gas-phase dissociation SiMe2(NC4H8) → SiMe2 + NC4H8, ligand: pyrrolidino by CCSD(T)//ωB97X-D3(BJ) (remark: not checked against measurements) => BDE(0 K) 2.89 eV
added Ru atom in a-Al3O3N, charge +3, Fermi level at mid-gap, mean over cells' lowest sites by PBEsol on r2SCAN geometries (remark: not checked against measurements; a learned potential made the glass) => solution energy referenced to bulk Ru 5.08 eV, solution energy with a gas-phase Ru atom as reference -2.69 eV
free-standing θ-Al2O3(100) slab (C2/m) with 6 cation layers, indexed on a 11.8 × 2.9 × 5.6 Å cell, bare by HSE06 on r2SCAN+rVV10 geometries (remark: not checked against measurements; the k-mesh can miss a band edge) => average ionization potential of the two surfaces 7.90 eV, χ (mean of both faces) 1.73 eV, calculated band-gap energy (counting any surface states) 6.2 eV
gaseous NHF, name: fluorohydridonitrogen by CCSD(T)//ωB97X-D3(BJ) (remark: not checked against measurements; a ground state's spin is unsure; spin-contaminated) => adiabatic ionisation potential (AIP) 11.72 eV